{"compound": "gas-phase reaction SiF3(OiPr) → SiF3(OH) + propene", "method": "transition-state theory on ωB97M-V//PBE0-D3(BJ)", "remark": "not checked against measurements", "log10 of the high-pressure rate constant in s⁻¹ (200 °C)": -11.2, "log10 of the high-pressure rate constant in s⁻¹ (300 °C)": -6.8, "log10 of the high-pressure rate constant in s⁻¹ (400 °C)": -3.7}
{"compound": "gas-phase reaction SiH3(NHMe) → SiH2 + MeNH2", "method": "transition-state theory on r2SCAN-D4//PBE0-D3(BJ)", "remark": "not checked against measurements; the saddle lies below the separated products", "log10 of the high-pressure rate constant in s⁻¹ (200 °C)": -16.9, "log10 of the high-pressure rate constant in s⁻¹ (300 °C)": -11.7, "log10 of the high-pressure rate constant in s⁻¹ (400 °C)": -8.0}
{"compound": "gas-phase reaction Si(NHMe)(NMe2)3 → SiH(NMe2)3 + HN=CH2", "method": "transition-state theory on PBE0-D3(BJ)", "remark": "not checked against measurements", "log10 of the high-pressure rate constant in s⁻¹ (200 °C)": -23.6, "log10 of the high-pressure rate constant in s⁻¹ (300 °C)": -17.3, "log10 of the high-pressure rate constant in s⁻¹ (400 °C)": -12.9}
{"compound": "gas-phase reaction SiCl3(NHEt) → SiHCl3 + HN=CHMe", "method": "transition-state theory on r2SCAN-D4//PBE0-D3(BJ)", "remark": "not checked against measurements", "log10 of the high-pressure rate constant in s⁻¹ (200 °C)": -18.3, "log10 of the high-pressure rate constant in s⁻¹ (300 °C)": -12.9, "log10 of the high-pressure rate constant in s⁻¹ (400 °C)": -9.0}
{"compound": "gas-phase reaction Li(NEtMe) → LiH + MeN=CHMe", "method": "transition-state theory on ωB97M(2)//PBE0-D3(BJ)", "remark": "not checked against measurements; the saddle lies below the separated products", "log10 of the high-pressure rate constant in s⁻¹ (200 °C)": 2.8, "log10 of the high-pressure rate constant in s⁻¹ (300 °C)": 5.4, "log10 of the high-pressure rate constant in s⁻¹ (400 °C)": 6.9}
{"compound": "gas-phase reaction W(OiPr)6 → W(OH)(OiPr)5 + propene", "method": "transition-state theory on ωB97M(2)//PBE0-D3(BJ)", "remark": "not checked against measurements", "log10 of the high-pressure rate constant in s⁻¹ (200 °C)": -11.3, "log10 of the high-pressure rate constant in s⁻¹ (300 °C)": -6.8, "log10 of the high-pressure rate constant in s⁻¹ (400 °C)": -3.6}
{"compound": "gas-phase reaction SEt2 → SHEt + C2H4", "method": "transition-state theory on PBE0-D3(BJ)", "remark": "not checked against measurements", "log10 of the high-pressure rate constant in s⁻¹ (200 °C)": -16.1, "log10 of the high-pressure rate constant in s⁻¹ (300 °C)": -10.8, "log10 of the high-pressure rate constant in s⁻¹ (400 °C)": -7.1}
{"compound": "gas-phase reaction AsH2(NiPr2) → AsH3 + iPrN=CMe2", "method": "transition-state theory on r2SCAN-D4//PBE0-D3(BJ)", "remark": "not checked against measurements", "log10 of the high-pressure rate constant in s⁻¹ (200 °C)": -10.6, "log10 of the high-pressure rate constant in s⁻¹ (300 °C)": -6.4, "log10 of the high-pressure rate constant in s⁻¹ (400 °C)": -3.4}
{"compound": "gas-phase reaction GaH2Et → GaH3 + C2H4", "method": "transition-state theory on r2SCAN-D4//PBE0-D3(BJ)", "remark": "not checked against measurements; the saddle lies below the separated products", "log10 of the high-pressure rate constant in s⁻¹ (200 °C)": -0.9, "log10 of the high-pressure rate constant in s⁻¹ (300 °C)": 1.4, "log10 of the high-pressure rate constant in s⁻¹ (400 °C)": 3.1}
{"compound": "gas-phase reaction Hf(NMe2)3(OEt) → HfH(NMe2)3 + MeCHO", "method": "transition-state theory on ωB97M(2)//PBE0-D3(BJ)", "remark": "not checked against measurements; the saddle lies below the separated products; a lower saddle may have been missed", "log10 of the high-pressure rate constant in s⁻¹ (200 °C)": -10.6, "log10 of the high-pressure rate constant in s⁻¹ (300 °C)": -6.5, "log10 of the high-pressure rate constant in s⁻¹ (400 °C)": -3.6}
{"compound": "gas-phase reaction SnH3(OiPr) → SnH4 + Me2CO", "method": "transition-state theory on ωB97M-V//PBE0-D3(BJ)", "remark": "not checked against measurements", "log10 of the high-pressure rate constant in s⁻¹ (200 °C)": -10.1, "log10 of the high-pressure rate constant in s⁻¹ (300 °C)": -6.1, "log10 of the high-pressure rate constant in s⁻¹ (400 °C)": -3.2}
{"compound": "gas-phase reaction SeH(SH) → Se + H2S", "method": "transition-state theory on r2SCAN-D4//PBE0-D3(BJ)", "remark": "not checked against measurements; the saddle lies below the separated products; the products need a change of spin", "log10 of the high-pressure rate constant in s⁻¹ (200 °C)": -4.2, "log10 of the high-pressure rate constant in s⁻¹ (300 °C)": -1.0, "log10 of the high-pressure rate constant in s⁻¹ (400 °C)": 1.1}
{"compound": "gas-phase reaction Hf(NHiPr)(NMe2)3 → Hf(NH2)(NMe2)3 + propene", "method": "transition-state theory on ωB97M(2)//PBE0-D3(BJ)", "remark": "not checked against measurements", "log10 of the high-pressure rate constant in s⁻¹ (200 °C)": -19.1, "log10 of the high-pressure rate constant in s⁻¹ (300 °C)": -13.5, "log10 of the high-pressure rate constant in s⁻¹ (400 °C)": -9.5}
{"compound": "gas-phase reaction RuHI2 → RuI + HI", "method": "transition-state theory on ωB97M-V//PBE0-D3(BJ)", "remark": "not checked against measurements; the saddle lies below the separated products; unsure, as CCSD(T) disagrees; spin-orbit coupling is treated only roughly", "log10 of the high-pressure rate constant in s⁻¹ (200 °C)": -3.8, "log10 of the high-pressure rate constant in s⁻¹ (300 °C)": -0.3, "log10 of the high-pressure rate constant in s⁻¹ (400 °C)": 2.2}
{"compound": "gas-phase reaction HfCl3(OEt) → HfCl3(OH) + C2H4", "method": "transition-state theory on PBE0-D3(BJ)", "remark": "not checked against measurements", "log10 of the high-pressure rate constant in s⁻¹ (200 °C)": -15.0, "log10 of the high-pressure rate constant in s⁻¹ (300 °C)": -10.0, "log10 of the high-pressure rate constant in s⁻¹ (400 °C)": -6.4}
{"compound": "the gas-phase reaction ZnH(OiPr) → ZnH(OH) + propene", "method": "transition-state theory on ωB97M(2)//PBE0-D3(BJ)", "remark": "not checked against measurements", "log10 of the high-pressure rate constant in s⁻¹ (200 °C)": -14.5, "log10 of the high-pressure rate constant in s⁻¹ (300 °C)": -9.5, "log10 of the high-pressure rate constant in s⁻¹ (400 °C)": -6.0}